Task: estimate the r²SCAN result for substitutional Cu on the Al site at the Σ3 (112)[1-10] symmetric tilt grain boundary of CsCl-type RhAl (substituting on the most compressed Al site, one solute atom per 0.87 nm²) (remark: not checked against measurements).
Answer: energy change on moving the solute from a substitutional site in bulk RhAl to the segregation site 0.27 eV